First-principles data

Task: estimate the r2SCAN on r2SCAN+rVV10 geometries result for one Cl2 molecule in amorphous SiO2 of low density (at one cell's bottleneck, in a ring of 9 Si and 9 O atoms, centred 2.82 Å from the nearest atom of the undisturbed glass, closest contact Cl to O 2.96 Å) (remark: not checked against measurements; the glass is a bond-switching model).
Answer: barrier to permeation (highest point of the easiest path through the glass, relative to the free gas) 0.30 eV and barrier to diffusion (highest point of the easiest path through the glass, relative to the lowest site) 0.46 eV

Task: estimate the r2SCAN+rVV10 result for one Xe atom in organosilicate glass (SiCOH) with two methyl groups to three Si (modelled as Si27C18O45H54) (at one cell's bottleneck, centred 1.54 Å from the nearest atom of the undisturbed glass, closest contact Xe to H 2.90 Å) (remark: not checked against measurements; the glass is a bond-switching model).
Answer: barrier to permeation (highest point of the easiest path through the glass, relative to the free gas) 0.92 eV, barrier to diffusion (highest point of the easiest path through the glass, relative to the lowest site) 0.98 eV and zero-point correction to the barrier to permeation 0.01 eV